Simulation summary

Within rev-vdW-DF2//r²SCAN+rVV10, amorphous HfO2 with 6.7 OH per nm², after replacing 3.3 OH per nm² by F (1.20 nm² cell) (remark: a rebuilt layer, which a real surface needn't reach; one patch of a glass that a learned potential made) is found to have a shift of the vacuum level from the unmodified surface (against the potential deep in the slab) of 1.12 eV.
Within RPBE//r²SCAN+rVV10, a reorganized amorphous SiO₂ surface with OH termination after HF adsorption to a coverage of 0.7 nm⁻² (1.45 nm² cell) (remark: a rebuilt layer, which a real surface needn't reach; one patch of a glass that a learned potential made) is found to have a shift of the vacuum level from the unmodified surface (against the potential deep in the slab) of 0.33 eV.
Within HSE06//r²SCAN+rVV10, (101)-oriented anatase-phase TiO₂ with HBr adsorbed on its previously bare surface at an areal density of 7.8 nm⁻² (1.16 nm² cell) (remark: a rebuilt layer, which a real surface needn't reach) is found to have a shift of the vacuum level from the unmodified surface (against the potential deep in the slab) of 1.13 eV.
Within rev-vdW-DF2//r²SCAN+rVV10, initially bare bixbyite In2O3(111), after adsorbing 0.6 HF per nm² (1.78 nm² cell) is found to have a shift of the vacuum level from the unmodified surface (against the potential deep in the slab) of -0.12 eV.
Within RPBE//r²SCAN+rVV10, a rearranged form of fluorinated β-Ga2O3(010), with terminal F and bridging F, after adsorbing 4.4 HF per nm² (1.37 nm² cell) (remark: a rebuilt layer, which a real surface needn't reach) is found to have a shift of the vacuum level from the unmodified surface (against the potential deep in the slab) of -1.26 eV.
Within HSE06//r²SCAN+rVV10, Si₀.₅Ge₀.₅(100)-(2×1) with one H per dimer atom, after substituting Br for 0.8 H per nm² (1.23 nm² cell) (remark: one random arrangement of the alloy; r2SCAN+rVV10 missed its lab check on level shifts) is found to have a shift of the vacuum level from the unmodified surface (against the potential deep in the slab) of 0.20 eV.
initially bare AlN(10-10), after replacing 1.1 N per nm² by 3 Br each (0.93 nm² cell) was studied in rev-vdW-DF2//r²SCAN+rVV10, where its shift of the vacuum level from the unmodified surface (against the potential deep in the slab) equals 0.91 eV.
hydroxylated α-Al₂O₃(0001) at 15.3 bridging OH per 100 Å² after adsorbing 2.9 HCl per 100 Å² (1.37 nm² cell) was studied in rev-vdW-DF2//r²SCAN+rVV10, where its shift of the vacuum level from the unmodified surface (against the potential deep in the slab) equals 2.53 eV.
a rearranged form of amorphous Si3N4 with F and NH, after replacing 0.9 N per nm² by 3 F each (1.16 nm² cell) was studied in RPBE//r²SCAN+rVV10 (remark: one patch of a glass that a learned potential made), where its shift of the vacuum level from the unmodified surface (against the potential deep in the slab) equals 0.25 eV.
hydroxylated wurtzite ZnO(0001), with 5.6 bridging OH per nm², after replacing 3.7 OH per nm² by F (1.08 nm² cell) was studied in r²SCAN+rVV10 (remark: the polar slab has an unscreened field), where its shift of the vacuum level from the unmodified surface (against the potential deep in the slab) equals 1.71 eV.
Si(110), with one H on each top Si atom, after replacing 0.8 H per nm² by Br (1.25 nm² cell) was studied in r²SCAN+rVV10 (remark: this method missed its lab check on level shifts), where its shift of the vacuum level from the unmodified surface (against the potential deep in the slab) equals 0.17 eV.
Within rev-vdW-DF2//r²SCAN+rVV10, InGaZnO₄ (amorphous, initially clean) + 15.5 H(ads) per nm² (1.16 nm² cell) (remark: a rebuilt layer, which a real surface needn't reach; electrons probably enter the slab's conduction band, so it's sensitive to the cell and method; one patch of a glass that a learned potential made) is found to have a shift of the vacuum level from the unmodified surface (against the potential deep in the slab) of -0.77 eV.